DFT results

RbCsO2 (space group C222_1) by GAM (remark: doubtful: it includes the strain energy of another functional's geometry) -> alloy formation enthalpy from the Cmce parent compounds CsO and RbO 6.368 meV atom⁻¹